Calculated properties

| Crystal | Space group | System | Method | Remark | E_surf [J m-2] | observed |
|---|---|---|---|---|---|---|
| WCoSi | Pnma | (100) surface, 12.0 Å film | PW91 | doubtful: it includes the strain energy of another functional's geometry | 3.08 | - |
| Cd1 Pb3 Rh2(1 1 0) | Fmm2, no. 42 | 5.0 Å thick | DFT (PBE) | - | 0.68 | - |
| ordered In0.6Ga0.4As(1 0 0) | I-4m2, no. 119 | 4.3 Å thick | DFT (LDA) | doubtful: it includes the strain energy of another functional's geometry | 0.56 | - |
| ZrTiCoSi2 | I-4m2 | (100) surface, 5.7 Å film | DFT (r2SCAN) | doubtful: it includes the strain energy of another functional's geometry | 1.91 | - |
| Al3NP2 | P3m1 | (11-20) surface, 7.2 Å film | PBE+D3(BJ) | doubtful: it includes the strain energy of another functional's geometry | 0.81 | - |
| bismuth oxyselenide(1 0 1) | I4/mmm, no. 139 | 11.1 Å thick | PET-MAD-S 1.6+D3(BJ) (machine-learned potential) | - | 0.69 | - |
| Sc3GaN4 | I4/mmm | (100) surface, 9.0 Å film | DFT (LDA) | doubtful: it includes the strain energy of another functional's geometry | 1.37 | - |
| niobium phosphide(1 1 0) | I4_1md, no. 109 | 5.9 Å thick | DFT (PBE) | doubtful: it includes the strain energy of another functional's geometry | 2.12 | - |
| Al2 Co1 Ni1(1 0 0) | Pmma, no. 51 | 8.1 Å thick | WC | doubtful: it includes the strain energy of another functional's geometry | 1.92 | - |
| sphalerite zinc telluride(1 1 0) | - | 6.6 Å thick | RPBE+D3(BJ) | doubtful: it includes the strain energy of another functional's geometry | 0.65 | surface energy = 0.56 J/m² ((110) face, fracture energy, fracture experiments) |
| Mg1 O2 Sr1(0 0 1) | Pnma, no. 62 | 11.4 Å thick | DFT (r2SCAN) | doubtful: it includes the strain energy of another functional's geometry | 1.15 | - |
| wolframite indium niobate(0 0 1) | - | 10.3 Å thick | DFT (PBEsol) | - | 1.27 | - |
| Hg1 S1 Se1 Zn1(11-20) | R3m, no. 160 | 8.1 Å thick | DFT (PBEsol) | - | 0.30 | - |
| BaSrCa8 | P4/m | (110) surface, 6.2 Å film | DFT (LDA) | doubtful: it includes the strain energy of another functional's geometry | 0.77 | - |
| ordered Ta0.5Nb0.5C(11-20) | P-6m2, no. 187 | 7.3 Å thick | DFT (r2SCAN) | doubtful: it includes the strain energy of another functional's geometry | 2.48 | - |
| Co2PtCu | Pmmm | (110) surface, 6.3 Å film | EAM (force field) | - | 2.22 | - |
| Al2 As2 In1 P1(1 0 0) | Imm2, no. 44 | 6.1 Å thick | PBE+D4 | doubtful: it includes the strain energy of another functional's geometry | 0.94 | - |
| ε-Cu3Sn(1 0 0) | Pmmn, no. 59 | 8.5 Å thick | DFT (PBEsol) | - | 1.07 | - |
| ordered Zr0.5Ti0.5N(11-20) | R-3m, no. 166 | 7.8 Å thick | DFT (PBE) | doubtful: it includes the strain energy of another functional's geometry | 2.61 | - |
| As1 Ga1 In1 P1(0 1 0) | Pm, no. 6 | 14.2 Å thick | DFT (PBEsol) | - | 0.64 | - |
| Cd3 Mg3 S3 Se1 Te2(10-10) | P31m, no. 157 | 6.5 Å thick | DFT (PBE) | - | 0.29 | - |
| Fe1 Ge2 Mn1(0 0 1) | P2_1, no. 4 | 14.1 Å thick | DFT (PBE) | - | 1.42 | - |
| NaAgCo2O4 | C2/m | (010) surface, 5.7 Å film | DFT (PBE) | doubtful: the cell isn't fully relaxed | 1.31 | - |
| Ge1 Ni1 Pt1 Si1(0 1 0) | Pmc2_1, no. 26 | 11.8 Å thick | PET-OMat-S (machine-learned potential) | - | 1.50 | - |